Simulation summary

hcp Tb (P63/mmc); rev-vdW-DF2 (remark: 4f moments left out); local spin moment on Tb: 0.00 Bohr magnetons [measured: ordered moment 9.5 μB (hcp, for Tb, neutron diffraction)]